{"formula": "TbCrO4", "sg": "I4122", "xc": "r2SCAN+U and HSE06", "ν of the strongest IR band [cm^-1]": 760, "intensity of the strongest IR band [km/mol]": 2177, "sum of infrared (IR) band intensities [km/mol]": 5765, "largest ωLO among the polar modes [cm^-1]": 947}
{"formula": "As2Ga5PS3", "sg": "No. 25", "xc": "r²SCAN", "ν of the strongest IR band [cm^-1]": 268, "intensity of the strongest IR band [km/mol]": 616, "sum of infrared (IR) band intensities [km/mol]": 3356, "largest ωLO among the polar modes [cm^-1]": 435}
{"formula": "Sr4Bi2O", "sg": "I4mm", "xc": "r2SCAN+rVV10 and r2SCAN", "ν of the strongest IR band [cm^-1]": 287, "intensity of the strongest IR band [km/mol]": 1549, "sum of infrared (IR) band intensities [km/mol]": 2883, "largest ωLO among the polar modes [cm^-1]": 325}
{"formula": "BaKO4V", "sg": "No. 62", "xc": "r²SCAN", "ν of the strongest IR band [cm^-1]": 810, "intensity of the strongest IR band [km/mol]": 1258, "sum of infrared (IR) band intensities [km/mol]": 4122, "largest ωLO among the polar modes [cm^-1]": 910}
{"formula": "T2-Al2C2Mg", "sg": "No. 164", "xc": "r²SCAN", "ν of the strongest IR band [cm^-1]": 659, "intensity of the strongest IR band [km/mol]": 4034, "sum of infrared (IR) band intensities [km/mol]": 6911, "largest ωLO among the polar modes [cm^-1]": 839}
{"formula": "Cs2Ge3O9Ti", "sg": "No. 176", "xc": "r²SCAN", "ν of the strongest IR band [cm^-1]": 746, "intensity of the strongest IR band [km/mol]": 3811, "sum of infrared (IR) band intensities [km/mol]": 14327, "largest ωLO among the polar modes [cm^-1]": 891}
{"formula": "Mg2O6SbSc", "sg": "No. 146", "xc": "r²SCAN", "ν of the strongest IR band [cm^-1]": 429, "intensity of the strongest IR band [km/mol]": 1668, "sum of infrared (IR) band intensities [km/mol]": 8121, "largest ωLO among the polar modes [cm^-1]": 762}
{"formula": "orthorhombic BaCeO3", "sg": "No. 62", "xc": "r²SCAN", "ν of the strongest IR band [cm^-1]": 363, "intensity of the strongest IR band [km/mol]": 1111, "sum of infrared (IR) band intensities [km/mol]": 6118, "largest ωLO among the polar modes [cm^-1]": 589}
{"formula": "alpha-Sr3(PO4)2", "sg": "R-3m", "xc": "r²SCAN", "ν of the strongest IR band [cm^-1]": 1005, "intensity of the strongest IR band [km/mol]": 3342, "sum of infrared (IR) band intensities [km/mol]": 7939, "largest ωLO among the polar modes [cm^-1]": 1154}
{"formula": "In2Se3TeZn", "sg": "No. 1", "xc": "r2SCAN+rVV10 and r2SCAN", "ν of the strongest IR band [cm^-1]": 195, "intensity of the strongest IR band [km/mol]": 212, "sum of infrared (IR) band intensities [km/mol]": 1184, "largest ωLO among the polar modes [cm^-1]": 231}
{"formula": "Cu3O4P", "sg": "No. 164", "xc": "r²SCAN", "ν of the strongest IR band [cm^-1]": 995, "intensity of the strongest IR band [km/mol]": 3014, "sum of infrared (IR) band intensities [km/mol]": 4635, "largest ωLO among the polar modes [cm^-1]": 1084}
{"formula": "GaPSSe3", "sg": "No. 1", "xc": "r2SCAN+rVV10 and r2SCAN", "ν of the strongest IR band [cm^-1]": 509, "intensity of the strongest IR band [km/mol]": 381, "sum of infrared (IR) band intensities [km/mol]": 1631, "largest ωLO among the polar modes [cm^-1]": 531}